At the r2SCAN+rVV10 level, the reaction Si-O + HBr → Si-Br + H-O of one molecule with one Si-O bond in Si₃₂C₁₆O₄₈H₃₂ model of organosilicate glass (SiCOH) in which one bridge in four is CH₂ (at a typical Si–O–Si linkage of 136°, breaking bond 1.62 Å, target Si bonded to 4 O, leaving O to 2 Si) (remark: this method missed its lab check on reaction energies; the glass is a bond-switching model; the attacked bond doesn't fully break) shows a reaction energy (from the free gas and the empty glass, negative if favourable) of 1.18 eV.